First-principles data

1. [In(N2H5)(OH)(H2O)4]3+ in water, octahedral, singlet, ligand bound by 1 amine N, protonated at amine N; ligand, in any protonation state: hydrazine: B3LYP-D4/C-PCM with 12 explicit outer waters average In–N(amino) bond distance 2.347 angstrom, ⟨r(In–O_OH)⟩ 2.095 angstrom, mean In–O(water) bond distance 2.217 angstrom, number of solute–outer water hydrogen bonds with the solute as donor 11, hydrogen-bond number N_HB (donor: outer waters, acceptor: solute) 2